Calculated properties

Compound; Space group; System; lab value; Functional; Calculated E_gap [eV]
cobalt tin fluoride (CoSnF6); R-3, rhombohedral; -; -; GW (G₀W₀@HSE06); 5.56
sodium barium arsenide (NaBaAs); F-43m, cubic; in the NaBaSb lattice; -; MS2; 1.03
Sc2WB6; P6/mmm; -; -; hybrid DFT (HSE06); 0.00
Ti3S2Se4; P-3m1, trigonal; in the Ge3S2Se4 lattice; -; hybrid DFT (HSE06); 0.00
HfSiO4; I41/amd, tetragonal; -; HfSiO4 (amorphous): band gap 6.0 eV; hybrid DFT (HSE06); 7.24
δ′-NbN; P63/mmc; -; NbN (δ, cubic, Fm-3m): band gap 0 eV (a metal, no gap); WC+SOC; 0.00
Al2Ga3N4P; Imm2, orthorhombic; -; -; hybrid DFT (HSE06); 0.95
ordered Rb0.5Na0.5Mg0.75Zn0.25As; Fmm2, orthorhombic; -; -; rev-vdW-DF2; 0.45